formula, space group, case, method, remark, result
Fe2Ge, P-62m, "(10-10) surface, 17.1 Å film", r²SCAN, -, surface energy 1.56 J/m2
orthorhombic Pb₃TeO₄I₂, No. 38, -, GGA-PBEsol, -, lowest optical phonon at the zone centre (negative if imaginary) 51.78 cm⁻¹
trigonal BaSr₂Cd₆N₆ (barium strontium cadmium nitride), No. 162, -, r²SCAN, -, volume 17.1 Å³/atom
monoclinic TaLaSrBaO₆, No. 8, -, MS0, doubtful, mean electron mass 0.91 m_e
orthorhombic Ca₂AlSi (calcium aluminum silicide), No. 38, "(010)-oriented surface, d_slab = 6.6 Å", PET-OMat-S (machine-learned potential), -, surface energy 0.78 J/m2
orthorhombic Ga₂NP, No. 26, "(110)-oriented surface, d_slab = 9.1 Å", HSE, -, calculated band gap 2.22 eV
tetragonal Hg₈SeTe₇, No. 111, -, r²SCAN, -, lattice constant a 6.527 Å; lattice constant c 13.04 Å
tetragonal Hf₂Ni₉Al intermetallic, No. 123, "neutral Al vacancy, periodic cell with 48 atoms", GGA-PBEsol, -, density of states within about 0.4 eV of the Fermi level 0.807 states/eV per atom; spin polarisation near the Fermi level -17.68 %; net spin moment of the cell 3.48 μB; largest spin moment on one atom 0.308 μB
tetragonal Zn₃Cd₃S₄Se₂, No. 115, "neutral Se vacancy, periodic cell with 24 atoms", r²SCAN, -, mean outward shift of the defect site's first shell of neighbours -0.299 Å; largest shift of a host atom 0.749 Å
TiIr2Al8, Immm, "Pb substituting for Al (next to 7 Al, 3 Ir and 1 Ti), 2.5% Pb", rVV10, "doubtful: the average over energy may be far from the value at the Fermi level itself, and can even change the other way", density of states within about 0.4 eV of the Fermi level 0.325 states/eV per atom
monoclinic CaLa₃Fe₄O₁₂ (calcium lanthanum iron oxide), No. 6, "neutral O vacancy (site 2 of 8), supercell size: 40 atoms, reference: pure elements", GGA-PBEsol, doubtful, defect formation energy 3.41 eV
orthorhombic FeCuIr₄Al₈ intermetallic, No. 47, -, GGA-PBEsol, -, energy of formation -0.59 eV/atom
CuSnSb, P3m1, "(11-20) surface, 8.1 Å film", LDA, doubtful: it includes the strain energy of another functional's geometry, surface energy 0.93 J/m2
hexagonal Mg₃AlB₈ (magnesium aluminum boride), No. 191, "neutral B-on-Al antisite defect, periodic cell with 48 atoms", optB88-vdW, -, density of states within about 0.4 eV of the Fermi level 0.200 states/eV per atom
tetragonal Ti₈GaC₄ (titanium gallium carbide), No. 87, "substitutional Zr impurity at the Ti site (site 2 of 2), Zr doping level: 6.25%", LDA, -, density of states within about 0.4 eV of the Fermi level 0.626 states/eV per atom
BaCaTe4, P4/nbm, "(100) surface, 3.4 Å film", HSE, -, mean distance to the nearest neighbour 2.976 Å; distance between the film's outermost nuclei 1.752 Å; shortest distance between two atoms 2.789 Å
orthorhombic dinickel boride (Ni₂B), No. 62, "(010)-oriented surface, d_slab = 9.6 Å", GGA-PBEsol, -, work function 4.96 eV
trigonal Ti₁₀Sn₇ intermetallic, No. 162, -, PET-OMAD-S (machine-learned potential), -, volume 18.6 Å³/atom
orthorhombic ZrNiSi₂ (zirconium nickel silicide), No. 63, -, r²SCAN, -, energy of formation -0.77 eV/atom
orthorhombic TaRhGe (tantalum rhodium germanide), No. 62, -, HSE, doubtful: it includes the strain energy of another functional's geometry, energy of formation -0.74 eV/atom
hexagonal LaFe₃Ge₂ (lanthanum iron germanide), No. 194, "neutral O interstitial, periodic cell with 36 atoms", HSE12, doubtful, net spin moment of the cell 49.28 μB
rhombohedral aluminum carbide, -, "substitutional W impurity at the Al site (4-fold site), on 1 of 28 sublattice sites", MGGAC, -, net spin moment of the cell 1.022 μB; largest spin moment on one atom 0.687 μB
orthorhombic BaCaZnBi₂ intermetallic, No. 36, -, r²SCAN, -, energy of formation -0.88 eV/atom
tetragonal NaLiBa₂H₆ (sodium lithium barium hydride), No. 123, "substitutional Mg impurity at the Na site, on 1 of 4 sublattice sites", r²SCAN, -, substitution energy 0.22 eV
WMoGe4, Cmmm, -, GGA-PBEsol, -, volume 14.9 Å³/atom
orthorhombic Sc₂InN (scandium indium nitride), No. 63, "(001)-oriented surface, d_slab = 11.2 Å", HSE, -, work function 3.27 eV
trigonal Cd₂ZnSe₃ (cadmium zinc selenide), No. 157, "(10-10)-oriented surface, d_slab = 18.8 Å", HSE, -, ionization energy 6.29 eV
Ti3CrC4, R-3m, "neutral C vacancy (next to 3 Cr and 3 Ti), 32-atom cell", r²SCAN, -, mean outward shift of the defect site's first shell of neighbours 0.092 Å; largest shift of a host atom 0.114 Å
cubic Laves phase Al₂Sc, -, "substitutional Si impurity at the Al site, on 1 of 16 sublattice sites", r²SCAN, -, density of states within about 0.4 eV of the Fermi level 0.464 states/eV per atom
trigonal Sc₃HfAl₈ intermetallic, No. 156, -, optPBE-vdW, -, density of states within about 0.4 eV of the Fermi level 0.534 states/eV per atom
orthorhombic PdNi₂B (palladium nickel boride), No. 63, "substitutional Cl impurity at the B site, on 1 of 6 sublattice sites", r2SCAN+SOC, -, density of states within about 0.4 eV of the Fermi level 0.768 states/eV per atom
trigonal Ba₂Rh intermetallic, No. 164, -, PET-MAD-S 1.6 (machine-learned potential), without LO-TO splitting, top optical phonon 109 cm-1